formula & space group & case & functional & remark & ²⁹Si isotropic hyperfine coupling constant [MHz] & ²⁹Si dipolar hyperfine coupling T (A∥ = a$_{iso}$ + 2T) [MHz] \\
\hline
diamond cubic Si & #227 & Cu$_\text{Si}$, charge -2, spin 1/2, about Cs symmetry, nucleus: Si with 1 Cu at 2.27 Å and 3 Si at 2.33 to 2.37 Å, 3.61 Å from the atom with the most spin, mean of 2 alike & DD-PBE0 on HSE06 geometries & the isotropic part lacks core polarization & -46.0 & -7.40 \\